Calculated properties

At the transition-state theory on HSE06-D3(BJ)//r²SCAN+rVV10 level, the reaction SiHCl(g) + H* → SiH2Cl* (insertion in a surface bond) at a surface Ge atom next to Ge on Si(001) surface with a 2×1 surface unit cell and H termination (2.36 nm² cell) (remark: not checked against measurements; a lower path may exist) shows a log10 of the surface reaction rate constant in s⁻¹, starting from the adsorbed state, at 400 °C of 11.5, a log10 of the surface reaction rate constant in s⁻¹, starting from the adsorbed state, at 600 °C of 12.0, a log10 of the surface reaction rate constant in s⁻¹, starting from the adsorbed state, at 800 °C of 12.3 and a log10 of the surface reaction rate constant in s⁻¹, starting from the adsorbed state, at 1000 °C of 12.4.